Computed values

Compound  Space group  Functional  Share of Rashba's pattern in the conduction edge's spins in r2SCAN [%]  Valley splitting of the valence edge in r2SCAN [meV]
LiCu2AsS4  I-42m  r²SCAN with spin-orbit coupling  0.00  0.000